{"formula": "Pt₂Hf₂S₃Se₅", "sg": "#156", "case": "P = 2 GPa", "xc": "HSE06+D3(BJ)", "calculated band gap [eV]": 0.46}
{"formula": "Zn₆Zr₃HfSc₂", "sg": "#107", "case": "-2% (001) biaxial strain", "xc": "HSE", "calculated band gap [eV]": 0.00}